DFT results

r2SCAN run on Sc3Se2S2 (space group C2/m), (100) surface, ending in half a plane of Sc over SeS finished: isotropic surface stress f (tensile positive) = -0.4 N/m
r2SCAN run on cubic pyrochlore Ca₂Nb₂O₇ finished: formation energy relative to the convex hull = 40 meV/atom, cohesive energy per atom = 6.52 eV atom⁻¹, mass density = 4.42 g/cm3 [experiment: Ca2Nb2O7 (P21): density 4.39 g/cm³]
HSE06 run on SrMg2O3 (space group Immm), (011) surface, ending in half a plane of Sr over O, from the bulk band edges finished: VBM depth below vacuum = 4.3 eV
r2SCAN run on V₂Pd₃ (space group I4/mmm), (103) surface, top layer half a plane of Pd, then V, Pd and Pd finished: specific surface energy = 1.9 J m-2
r2SCAN+rVV10 with HSE06 band edges run on CaHAsO₄·H₂O (space group Pbcn), chlorine substituting for oxygen (Cl_{O}), Wyckoff 8d, x = 0.11, y = 0.01, z = 0.66, optimal growth conditions for forming this defect finished: E_form (EF at midgap) = 1.19 eV
r2SCAN run on Pd₅ZnP (space group P4/mmm), (101) surface, top layer Pd, then Pd and ZnP finished: work function Φ = 4.6 eV
r2SCAN+rVV10 with HSE06 band edges run on Y2ZnSe4 (space group Fd-3m), Mg on Y's site, in the growth that favours it most (remark: further charges may be stable) finished: E_form (EF at midgap) = 0.84 eV
r2SCAN with HSE06 band edges run on BaSr₂GaO₄F (space group I4/mcm), silicon substituting for gallium (Si_{Ga}), under the most favorable growth conditions for the defect (remark: further charges may be stable) finished: E_form (EF at midgap) = -0.32 eV